Calculated properties

Crystal	Symmetry	System	Functional	Remark	Result
rhombohedral Ba₃Sc₄O₉	R3̄	-	r2SCAN	-	ΔH_f -3.52 eV per atom
monoclinic In₃O₃(BO₃)	Cm	-	r2SCAN	-	theoretical VBM–CBM gap 2.06 eV
monoclinic BaMg₂Al₂N₄	Cm	-	r2SCANh	-	volume 12.8 A^3/atom
AuIn5Se4S4	Cmm2	-	r2SCAN+rVV10	-	magnetic moment 0.00 μ_B/atom
MgHgS2	P-4m2	(001) surface	r2SCAN	-	ionization potential (IP) 6.31 eV
orthorhombic Li₂NiF₄	Imma	-	r2SCAN+U	-	magnetic moment 0.00 μ_B/atom
cubic Mn₆Ni₁₆As₇	Fm3̄m	-	r2SCAN	the magnetic order is undecided	magnetic moment 0.89 μ_B/atom
rhombohedral Y₂GeI₂	R3̄m	-	r2SCAN with spin-orbit coupling	-	E_inv (r2SCAN, negative for inverted bands) 0.80 eV
orthorhombic CsSbO₃	Ima2	spin-unpolarized	r2SCAN+rVV10	-	calculated density 6.40 g/cm3; cohesive energy (E_coh) 4.09 eV per atom
triclinic SiAsSe	P1̄	-	r2SCAN+rVV10	-	volume 25.1 A^3/atom
cubic CaPo	Fm3̄m	-	r2SCAN+rVV10	-	G-modulus 24 GPa; tensile modulus 59 GPa
NiMnTiO4	P4322	-	r2SCAN+U	-	volume 11.1 A^3/atom
orthorhombic Sc₂RhCu	Pmma	-	r2SCAN	-	rms electron velocity at the Fermi level 5.07 10⁵ m/s; plasma frequency along the a axis 4.75 eV; b-axis plasma frequency 5.08 eV; ħω_p,c 3.69 eV
Sc2Ni2Zn	P4/m	(201) surface, no spin	r2SCAN	-	work function Φ 3.66 eV
jeppeite (K₂Ti₆O₁₃)	-	-	the Bethe-Salpeter equation for an X-ray absorption spectrum (on r2SCAN's bands)	at one of O's 7 sites	O K-edge XANES first-peak cross section (BSE) 2.51 Mb
orthorhombic MgGeN2	Pna21	-	r2SCAN, at 300 K with vibrations	-	mean atomic volume at T = 300 K (r²SCAN, lattice vibrations included) 11.85 A^3/atom
orthorhombic LaYTe₃	Pnma	-	HSE06	-	theoretical direct band gap 0.68 eV
Sr4Ni3O9	P321	-	r2SCAN+U with independent particles and r2SCAN+U's gap	-	polarization anisotropy of the absorption onset 0.05 eV; high-frequency dielectric constant ε_∞ in the independent-particle approximation 5.87; linear absorption coefficient at a wavelength of 589 nm 7.99 per μm; maximum theoretical power conversion efficiency (PCE) of a solar absorber layer 50 nm thick 14.6 %
cubic Ti₄O₃N	Pm3̄m	-	Meep, on r2SCAN	-	dense L/S contrast of the mask 100 %; mask ΔBF between two pitches 13.8 nm
orthorhombic BaB₄O₇	Pmn2₁	-	HSE06	-	theoretical VBM–CBM gap 8.71 eV
orthorhombic Zr₃ZnS	Cmcm	-	anisotropic Eliashberg theory in PBEsol	-	T_c (aniso. Eliashberg) 2.9 K
triclinic NbS₂BrCl	P1̄	-	HSE06, with r2SCAN's spin-orbit correction	-	theoretical photodiode band gap 2.42 eV
monoclinic VWO₄	C2/m	-	r2SCAN+U	-	incompressibility 162 GPa
tetragonal YIr₃P (101) surface	I4mm	-	r2SCAN	-	surface energy per unit area 1.99 J/m²
tetragonal AcGe₂ (107) surface	I4₁/amd	-	r2SCAN	-	work function Φ 3.65 eV
tetragonal MnGaGe	P4/nmm	-	r2SCAN	-	G-modulus 44 GPa; tensile modulus 110 GPa
TlCuZrS3	Cmcm	-	r2SCAN	-	magnetic moment 0.00 μ_B/atom
LiNbO3-type MgSnO₃ (011̄5) surface	-	-	r2SCAN	may be polar	surface energy per unit area 1.92 J/m²
orthorhombic Rh₂ZrSi	Cmcm	-	PBEsol	-	phonon-limited electrical resistivity at 300 K in the lowest-resistivity direction 25.57 μΩ-cm; maximum-to-minimum directional resistivity ratio 2.15; Ziman resistivity ρ_e-ph at T = 77 K 6.48 μΩ-cm; relative temperature coefficient of the electron-phonon resistivity, d(ln ρ)/dT, at 300 K 0.360 % per K; Drude relaxation time at 300 K 10.0 fs; plasma frequency (PBEsol) 3.60 eV
orthorhombic ScAlGe	Cmcm	-	r2SCAN	-	r2SCAN resistivity of a square wire of width 8 nm at 300 K, including any spin-orbit correction 30.9 μΩ-cm; electron transport relaxation time τ_tr at 300 K (Drude model, r2SCAN, incl. any SOC correction) 14.3 fs; electrical resistivity due to phonon scattering at 77 K in the Ziman approximation, using r2SCAN with any correction for spin-orbit interaction 2.40 μΩ-cm; unscreened free-carrier plasma energy (r2SCAN meta-GGA, any SOC correction included) 4.07 eV; temperature coefficient of the phonon-limited resistivity at 300 K (r2SCAN, with any spin-orbit correction) 0.381 % per K; resistivity along the most resistive direction divided by that along the least resistive (r²SCAN, any spin-orbit correction included) 1.88
orthorhombic AgZnInSe₃	C222₁	-	r2SCAN+rVV10	-	ΔH_f -0.59 eV per atom
tetragonal Y₅Ni₂Sb	I4/mcm	-	r2SCAN	-	calculated density 5.81 g/cm3; energy relative to competing phases 16 meV/atom; cohesive energy (E_coh) 4.61 eV per atom; N(E_F) 0.81 per eV per atom